Calculated properties

The (001) surface of Ti5Ru6Al (Immm) (thickness t = 6.4 Å) was studied in HSE12s, where its workfunction equals 4.72 eV.
Within GGA-PBEsol, the (10-11) surface of Li2SrAg2P2 (R-3m) (7.4 Å film) is found to have an E_vac − E_CBM of 3.17 eV.
Within r²SCAN, a Hf dopant on a Ti site in ilmenite nickel titanate (1 of 8 replaced) (remark: not the ground state) is found to have a net spin magnetic moment per cell of 16 μB and a highest spin moment of any atom of 1.662 μB.
Within optB88-vdW, a neutral Zn self-interstitial in LaZnHfAs3 (P21/m) (24-atom host supercell) is found to have a DOS near E_F (about ±0.4 eV) of 0.229 states/eV per atom.
A Si dopant on a Mn site in manganese diboride (MnB2) (P6/mmm) (1 of 8 replaced) was studied in optPBE-vdW (remark: not the ground state), where its DOS near E_F (about ±0.4 eV) equals 0.433 states/eV per atom, its spin polarization P close to the Fermi level equals -5.45 %, its net spin magnetic moment per cell equals 12.25 μB and its highest spin moment of any atom equals 2.094 μB.
Within HSE, the (11-20) surface of BaGaGeH (P3m1) (thickness t = 4.3 Å) is found to have a theoretical energy gap of 1.05 eV.
Within HSE, the (010) surface of Ca2AlBiO6 (P21/c) (thickness t = 5.6 Å) is found to have a theoretical energy gap of 2.50 eV.
Within HSE12, BaZnCl4 (Pbcn) is found to have a theoretical energy gap of 6.59 eV.
A (110) surface slab of MgScGa (thickness ≈ 9 Å, Lu substituted for the outermost Sc) was studied in GGA-PBEsol, where its theoretical energy gap equals 0.18 eV.
ScMoB2 (Amm2) was studied in MACE-MPA-0 (machine-learned potential), where its enthalpy of formation equals -0.59 eV per atom.
Within r2SCAN+D3(BJ)-ATM, a neutral Zn-on-Cu antisite (site 2 of 2) in Cu4ZnAl3 (Pmma) (32-atom cell, from the pure elements) is found to have an energy of formation of 0.76 eV.
Sc3Ni2Ga (P4/mmm) was studied in r²SCAN, where its a equals 3.181 Å, its unit cell dimension c equals 9.855 Å, its crystallographic density D_x equals 5.362 g/cm³, its mean nearest-neighbour (NN) spacing equals 2.749 Å and its minimum atomic pair distance r_min equals 2.710 Å.
The (100) surface of CeOsSi3 (I4mm) (thickness t = 8.3 Å) was studied in r²SCAN, where its γ_surf equals 1.56 J/m^2.
The (100) surface of Ag2Te2Se (C2/m) (6.9 Å film) was studied in HSE, where its workfunction equals 4.70 eV.
Within r2SCAN-L, CrIr2Rh (Ama2) is found to have a magnetic moment per atom of 0.21 μB/atom.
Se substituting for Te (site 4 of 4) in HgZn3Te4 (P1) (1 in 16) was studied in r²SCAN, where its a equals 4.373 Å, its unit-cell parameter b equals 7.598 Å, its unit cell dimension c equals 7.597 Å, its average nearest-neighbor distance at the 4-coordinate dopant site equals 2.565 Å and its lattice volume change on a per-atom basis equals -1.251 %.
Within HSE06+D3, a sheet of Bi2S2Se (R-3m) (1 layer) is found to have a theoretical energy gap of 1.72 eV.
Within HSE, an Al dopant on an In site (10-fold site) in Zn2In3 (P63/mmc) (1 of 18 replaced) is found to have a substitution energy E_sub of 0.30 eV.
Within MACE-MPA-0 (machine-learned potential), a Pb dopant on a Mg site in Ca3MgN (Pm-3m) (1 of 8 replaced) is found to have a substitution energy E_sub of -1.86 eV.
Within r²SCAN, the (010) surface of Cs4RuO4 (C2/m) (thickness t = 13.2 Å) is found to have a γ_surf of 0.45 J/m^2.
Within r²SCAN, the (001) surface of BeP2 (P41212) (8.5 Å film) is found to have a theoretical energy gap of 1.47 eV.
The (101) surface of Ta2Al (I4/mcm) (17.8 Å film) was studied in GGA-PBEsol, where its γ_surf equals 2.57 J/m^2.
An Ag dopant on an Au site in HfZr2PtAu2Al3 (Amm2) (12.5% Ag substitution) was studied in r²SCAN, where its a equals 4.110 Å, its unit-cell parameter b equals 11.68 Å, its unit cell dimension c equals 6.795 Å, its average nearest-neighbor distance at the 9-coordinate dopant site equals 2.811 Å and its lattice volume change on a per-atom basis equals 0.054 %.
The (11-20) surface of ordered In0.5Ga1.5NAs (P3m1) (thickness t = 9.1 Å) was studied in HSE, where its E_vac − E_CBM equals 4.27 eV.
A neutral missing Pd atom (site 2 of 4) in Sr2Pd3AsP2 (Immm) (32-atom supercell, elemental reference states) was studied in SG4 (remark: doubtful: it includes the strain energy of another functional's geometry), where its energy of formation equals 1.41 eV.
Within r²SCAN, Sr substituting for Sc in ScCuZrSe4 (Imma) (1 in 4) is found to have an a of 7.755 Å, a unit-cell parameter b of 7.839 Å, a unit cell dimension c of 11.06 Å, an average nearest-neighbor distance at the 6-coordinate dopant site of 2.979 Å and a lattice volume change on a per-atom basis of 3.110 %.
The (110) surface of RuIr2Co (P4/mmm) (7.5 Å film) was studied in r²SCAN (remark: doubtful), where its workfunction equals 5.10 eV.
A S dopant on an O site in Sc6Al2O (Fm-3m) (1 of 4 replaced) was studied in r2SCAN+rVV10, where its DOS near E_F (about ±0.4 eV) equals 0.945 states/eV per atom.
A neutral As-on-Cr antisite in CrAsTe (P213) (24-atom supercell, elemental reference states) was studied in HSE (remark: doubtful: it includes the strain energy of another functional's geometry), where its energy of formation equals 1.77 eV.
Within GGA-PBEsol, the (101) surface of tetragonal yttrium niobate (I41/a) (thickness t = 14.0 Å) is found to have a γ_surf of 1.11 J/m^2.
Within HSE12s, Fe5Co (P2/m) (remark: doubtful: the cell isn't fully relaxed) is found to have a cell volume per atom of 13.0 A^3/atom.
The (101) surface of Rh4Pt (I4/m) (thickness t = 9.7 Å) was studied in DFT-LDA, where its workfunction equals 5.09 eV.